Calculated properties

## low-density non-crystalline InGaZnO$_4$ (mass density 5.24 g/cm³), hydroxyl's H at interstitial H (charge +1)
r²SCAN results
remark: such values missed their lab check, which had only other elements; a learned potential made the glass; some sites aren't minima in HSE06; some sites include a lasting rearrangement of the glass
²H nuclear quadrupole coupling constant C_Q (mean absolute value, 31 sites): 0.264 MHz
min. absolute ²H QCC (C_Q, 31 sites): 0.183 MHz
maximum magnitude of the ²H quadrupolar coupling constant C_Q over 31 sites: 0.304 MHz
1σ variation over 31 sites in the unsigned ²H NMR quadrupolar coupling C_Q: 0.033 MHz
mean abs(C_Q) for ²H over the 5 sites whose O is coordinated to 1 Ga + 1 Zn: 0.245 MHz
size of the quadrupole coupling C_Q of ²H (mean over the 4 sites where its O is bonded to 2 In): 0.252 MHz